Simulation summary

The reaction SiH3* → SiH2* + H* (further dissociation; following SiH4 → SiH3* + H*; the grafted Si is bonded to three Mo of the surface) on bare Mo(110) surface (1.12 nm² cell) was studied in RPBE//r2SCAN+rVV10 (remark: not checked against measurements), where its reaction energy (ΔE_rxn) equals -0.18 eV and its reaction energy for forming the product at the most favourable site found equals -0.39 eV.

the surface reaction RuF2_ads → RuF_ads + F_ads on single-crystal Ru(0001) was studied in RPBE//rev-vdW-DF2 (remark: this method puts whole depositions too far uphill), where its ΔE_rxn (species adsorbed separately) equals -0.38 eV.

the reaction CH3NHCHCH2* → CH3NHCHCH* + H* on Co/Si-terminated CoSi(100) was studied in rev-vdW-DF2 (remark: not checked against measurements), where its ΔE_rxn (species adsorbed separately) equals 0.55 eV.

Within HSE06-D3(BJ)//r2SCAN+rVV10, the etch step (*N)2(*NH)Zr(NH2) + HCl(g) → (*N)2(*NH)ZrCl + NH3(g) (HCl replacing NH2; Zr in place of the reacting Si atom; the site also has a dative bond to *NH) on (0001)-oriented β-Si3N4 covered by NH2 and NH species at respective areal densities of 6.0 and 6.0 per nm² (1.50 nm² cell) (remark: not checked against measurements) is found to have an energy of the separated products relative to the separated reactants of -1.53 eV, a relative energy of the adsorbed product state (separated reactants = 0) of -1.95 eV and an energy required to desorb the volatile reaction product of 0.42 eV.

Within r2SCAN+rVV10//rev-vdW-DF2, the reaction Ti(CH3)CpCl2* + H* → TiCpCl2* + CH4* on Al-terminated γ-TiAl(110) (remark: this method puts whole depositions too far uphill; the energy of spin polarization is rev-vdW-DF2's; the slab's lower magnetic state isn't used) is found to have a ΔE_rxn (species adsorbed separately) of -0.66 eV.

The reaction Ge2H6(g) → GeH3* + GeH3* (dissociative adsorption; GeH3 goes to the Sn atom and GeH3 to the Ge atom) at the two atoms of one dimer (bare Ge and bare Sn) on Ge(001)-(2×1):H surface, apart from the reacting sites (2.56 nm² cell) was studied in rev-vdW-DF2//r2SCAN+rVV10 (remark: not checked against measurements; other bonds change too; the product isn't quite the equation's), where its product energy referenced to the separated reactants equals -0.29 eV.

Within rev-vdW-DF2, the loss of one H atom from adsorbed CHNH to the Al/Ir-terminated IrAl(110) surface, leaving CNH* and H* (remark: not checked against measurements) is found to have a ΔE_rxn (species adsorbed separately) of -0.18 eV.

CHCCH* decomposition to CHC* + CH* on an Si-terminated PtSi(011) slab with axes labelled so that b < a < c was studied in optB88-vdW//rev-vdW-DF2 (remark: not checked against measurements; the surface itself rearranges), where its ΔE_rxn (species adsorbed separately) equals 1.64 eV.

the reaction CH3CHCH* → CH3CHC* + H* on Co(0001) was studied in optB88-vdW//rev-vdW-DF2 (remark: not checked against measurements), where its ΔE_rxn (species adsorbed separately) equals -0.30 eV.

Within optB88-vdW//rev-vdW-DF2, the reaction MoO2I* → MoOI* + O* on Si-terminated tetragonal MoSi2(112) (remark: this method puts whole depositions too far uphill; the surface itself rearranges) is found to have a ΔE_rxn (species adsorbed separately) of -0.10 eV.

The reaction O-H* + HfCl4 → O-HfCl3* + HCl (first ligand exchange) on hydroxylated monoclinic HfO2(-111), with 2.3 terminal OH and 2.3 bridging OH per nm² (1.31 nm² cell) was studied in rev-vdW-DF2//r2SCAN+rVV10 (remark: not checked against measurements), where its overall reaction energy, from separated reactants to separated products equals -1.46 eV, its energy change from separated reactants to products still adsorbed on the surface equals -1.73 eV and its energy needed to release the adsorbed product into the gas phase equals 0.27 eV.

Within rev-vdW-DF2//r2SCAN+rVV10, the reaction Hf(NEtMe)4 → C12H31HfN4* + H* (by C-H scission; Hf(NEtMe)4 = tetrakis(ethylmethylamido)hafnium) at a full inhibitor layer of trimethoxy(propyl)silane (bound by Si(nPr)(OMe)3 → SiC5H13O2* + CH2O* + ½ H2; 2.0 per nm²), less one molecule per cell, on pristine W(110) (1.48 nm² cell) (remark: not checked against measurements; the reference layer relaxed to a lower form) is found to have a ΔE_rxn (separated reactants → adsorbed products) of -1.28 eV.